substitutional carbon defect (C_Si) near the SiO₂-on-SiC interface (4H polytype, (1-100) plane), z = 5.8 Å into a-SiO₂ (z = 0 at interface 1), bonding neighbors: 4 O | TASK (remark: one site in one model; shallow levels aren't counted; includes a wider rearrangement of the stack) | stable net charge throughout the forbidden gap of the 4H polytype of SiC: 0.00 e